Compound & Case & Functional & Remark & hop distance over the barrier [Å] & Maximum displacement of any glass atom between the initial and final states of the hop [Å] & Activation energy for that single hop out of the shallower well (coarser computational settings) [eV] & Single-hop migration barrier from the deeper site (coarser settings) [eV] \\
\hline
silicon-rich hydrogenated amorphous silicon nitride (SiN:H) with 13% H (modelled as Si52N56H16) & one Ar atom, at one cell's bottleneck, in a ring of 6 Si and 4 N atoms, centred 1.83 Å from the nearest atom of the undisturbed glass, closest contact Ar to N 2.42 Å & r2SCAN+rVV10 & the glass is a bond-switching model & 5.7 & 1.4 & 1.99 & 2.66 \\
B/P co-doped amorphous silica (3 B and 2 P per 14 Si, Si$_{28}$B$_{6}$P$_{4}$O$_{75}$ supercell) & one NH3 molecule, at one cell's bottleneck, in a ring of 9 Si, 1 B, 2 P and 12 O atoms, centred 2.25 Å from the nearest atom of the undisturbed glass, closest contact H to O 2.10 Å & r2SCAN+rVV10 & the glass is a bond-switching model; the barrier is only a lower bound for its path; a lower path may be missing & 2.2 & 0.3 & 0.22 & 0.59 \\
non-crystalline TiSi$_{2}$O$_{6}$ & one He atom, at one cell's bottleneck, in a ring of 1 Ti, 7 Si and 8 O atoms, centred 1.73 Å from the nearest atom of the undisturbed glass, closest contact He to O 2.40 Å & r2SCAN+rVV10 & a learned potential made the glass & 6.3 & 0.1 & 0.26 & 0.27 \\
hydrogenated amorphous silicon, with 10% H (modelled as H12Si108) & one NH3 molecule, at one cell's bottleneck, in a ring of 16 Si atoms, centred 0.81 Å from the nearest atom of the undisturbed glass, closest contact H to H 1.64 Å & r2SCAN+rVV10 & a learned potential made the glass; for the intact gas, which may also react with the glass & 5.6 & 0.2 & 1.17 & 1.28 \\